DFT results

crystal; system; theory; remark; transition-state energy (relative to the separated reactants) [eV]; activation barrier (from the adsorbed state) [eV]; reaction energy (from the separated reactants to the separated products) [eV]
amorphous Si2N2O with 1.7 NH2, 3.4 OH and 3.4 NH per nm²; "reaction O-H* + MoO2Cl2 → O-MoO2Cl* + HCl at a full inhibitor layer of (dimethylamino)trimethylsilane (bound by SiMe3(NMe2) + H* → SiC3H9* + C2H7N; 2.5 per nm²), less one molecule per cell,, 1.18 nm² cell"; rev-vdW-DF2//r2SCAN+rVV10; "not checked against measurements; its edge-sharing tetrahedra may be unusually reactive; one patch of a glass that a learned potential made; the slab has a lower form"; -0.47; 0.42; -0.23